DFT results

- Ca-alloyed rock-salt BaO containing 2 Ca in place of Ba per 16 formula units, one quasi-random cell, stress-free, space group Fmmm, pseudocubic axes a ≤ b ≤ c, single domain at 0 K and fixed strain: r²SCAN+rVV10 with PBEsol's Born charges and ε∞ (remark: this method missed its lab check; a very soft mode makes the permittivity uncertain along one axis; functionals disagree on whether it's polar; its symmetry isn't settled) lower bound on the mean static permittivity 210, static relative permittivity along the a axis 456, lower bound on the static permittivity along b 210, lower bound on the static permittivity along c 210